We ran r2SCAN on YGa2Al (space group Cmcm, #63) and found that its imaginary part of the dielectric constant due to interband transitions at 3 eV is 24 and its imaginary part of the dielectric constant due to interband transitions at 5 eV is 6.9.
When C3H8NaO6P (space group P21/c) is calculated with r²SCAN+rVV10, the 1s-projected electron count per H site in the occupied bands is 0.6, the VBM-referenced center of mass of the occupied H 1s partial DOS is -5.65 eV, the 2p-projected electron count per C site in the occupied bands is 2.6, the VBM-referenced center of mass of the occupied C 2p partial DOS is -5.18 eV, the 3p-projected electron count per P site in the occupied bands is 1.7 and the VBM-referenced center of mass of the occupied P 3p partial DOS is -5.22 eV.
When MgMnRh2C (space group P4/mmm, #123) is calculated with r2SCAN, the real dielectric function ε1(633 nm) is 6.7 and the imaginary permittivity ε″ at 633 nm is 20.
We ran r2SCAN on NbNiP2 (space group Pnma, #62) and found that its Nb 4d PDOS at EF (states/eV/Nb atom) is 0.45, its Ni 3d PDOS at EF (states/eV/Ni atom) is 0.37 and its P 3p PDOS at EF (states/eV/P atom) is 0.17.